Calculated properties

1. cubic PdRh2Se4 (Fd-3m), Ru substitutional on Rh (Ru_Rh), 12.5% Ru substitution: r²SCAN+rVV10 density of states within about 0.4 eV of the Fermi level 0.537 states/eV per atom
2. orthorhombic Hf3Pd4Bi2Sb2 (Fmm2): hybrid DFT (HSE06) computed widest gap near the Fermi level 0.459 eV, computed gap between filled and empty levels 0.459 eV
3. tetragonal MgZn4Se5 (I-4), neutral Se vacancy (V_Se) (next to 1 Mg and 3 Zn), 30-atom host supercell: hybrid DFT (HSE06) computed widest gap near the Fermi level 2.531 eV, computed gap between filled and empty levels 2.531 eV
4. monoclinic Sr2LuBiO6(010) (P21/c), slab thickness = 11.9 Å: optB88-vdW computed smallest direct gap 1.061 eV
5. triclinic CuNbO3(010) (P-1), slab thickness = 13.5 Å: r²SCAN+D3(BJ)-ATM surface energy 0.88 J/m2
6. orthorhombic NbW3Mo2(110) (Imma), slab thickness = 8.1 Å: HISS density of states within about 0.2 eV of the Fermi level 0.544 states/eV per atom
7. orthorhombic H2MnOCl2(100) (Pnma), slab thickness = 8.9 Å: HSE12 net magnetic moment 0.83 μB/atom
8. cubic KVCl6(110) (F-43m), slab thickness = 10.2 Å: hybrid DFT (HSE06) computed smallest direct gap 2.044 eV